Computed values

optB88-vdW run on InGaSe2 (space group P3m1), +0.75% biaxial strain in the (0001) plane finished: mean electron effective mass = 0.08 electron masses
r²SCAN+D3(BJ)-ATM run on Cs4BiTaCl12 (space group R-3m) (remark: doubtful: the result may have an error that comes from the set-up or the analysis) finished: mean electron effective mass = 3.93 electron masses
revTPSS run on MgO3Zn2 (space group R3), P = 10 GPa finished: mean electron effective mass = 0.23 electron masses
PBE+D3(BJ) run on ordered ZnSn0.5Si0.5O3 (space group R3) finished: mean electron effective mass = 0.25 electron masses
RPBE run on GeO6Sc2Zn (space group P-6m2) finished: mean electron effective mass = 0.49 electron masses
DFT-LDA run on BaCOTi (space group P3m1) (remark: doubtful) finished: mean electron effective mass = 1.39 electron masses
DFT (PBE) run on RbSb2 (space group C2/m) (remark: doubtful: the gap is so narrow that the bands may be inverted) finished: mean electron effective mass = 0.19 electron masses
DFT (PBE) run on 3C-silicon carbide (space group F-43m), [001]–[110] shear strain: +1.2% (remark: doubtful) finished: mean electron effective mass = 0.29 electron masses [lab value: unstrained SiC (zincblende, F-43m): electron mass 0.31 m_e]
DFT (PBE) run on ordered TlCl0.5Br0.5 (space group R-3m) (remark: doubtful) finished: mean electron effective mass = 0.31 electron masses
PBE+D3(BJ) run on S2Se3TeZn6 (space group Cm), uniaxial [010] strain of -2.4% finished: mean electron effective mass = 0.12 electron masses
DFT (PBEsol) run on Ca4CCl4 (space group I4/mmm) finished: mean electron effective mass = 0.37 electron masses
r²SCAN+rVV10 run on ordered In1.5Ga0.5O3 (space group R3) finished: mean electron effective mass = 0.20 electron masses
DFT-LDA run on γ-lithium phosphate finished: mean electron effective mass = 0.64 electron masses
DFT (PBEsol) run on Ag5Ba2LaSe6 (space group C2/m) finished: mean electron effective mass = 0.54 electron masses
r²SCAN+D3(BJ) run on Ag2KPS4 (space group I-42m), P = 2 GPa finished: mean electron effective mass = 0.26 electron masses
vdW-DF run on MgSnO3 (space group P4mm) finished: mean electron effective mass = 0.22 electron masses
DFT (PBE) run on scheelite-type calcium tungstate, P = 6 GPa finished: mean electron effective mass = 3.50 electron masses
r2SCAN meta-GGA run on O6PbSnTi2 (space group P4/mmm), P = 1.5 GPa (remark: doubtful) finished: mean electron effective mass = 0.70 electron masses
DFT (PBE) run on α-NaAlO2 (space group R-3m), -0.5% uniaxial strain along [1-100] finished: mean electron effective mass = 0.39 electron masses
rVV10 run on AlBN2 (space group Amm2) finished: mean electron effective mass = 0.45 electron masses
BLYP run on Sc6InN7 (space group R-3m), at 6 GPa finished: mean electron effective mass = 0.33 electron masses
DFT-LDA run on BaO6PbSn2 (space group P4/mmm) finished: mean electron effective mass = 0.24 electron masses
r2SCAN meta-GGA run on Sr2HfZrO6 (space group Pmm2), at 12 GPa (remark: doubtful) finished: mean electron effective mass = 0.48 electron masses
rVV10 run on AlAsBN (space group P-6m2) (remark: doubtful: it relaxed to a cell whose proportions differ from the given one's by over 8%) finished: mean electron effective mass = 0.11 electron masses